Q: What does r2SCAN+rVV10 shifted to the HSE06 gap give for CsTlAl2Cl8 in R-3?
A: The direct optical absorption onset E_onset at 1 μm⁻¹ is 5.97 eV, the computed absorption onset relative to the band gap is 0.04 eV, the direct optical absorption onset E_onset at 10 μm⁻¹ is 6.43 eV, the linear absorption coefficient (direct transitions, 589 nm) is 0.00 per μm and the ideal solar cell efficiency for a 0.5 μm thick absorber with direct absorption only is 0.0 %.

Q: What does r2SCAN give for Ir-193 Moessbauer spectrometry of Ta3Mo2Ir in P4/mmm?
A: The δ_IS (Ir, rel. to Ir metal) is 1.32 mm/s.